Computed values

## YHg<sub>3</sub> in #194
DFT (r2SCAN) results
magnetization M: 0.0 μ_B/atom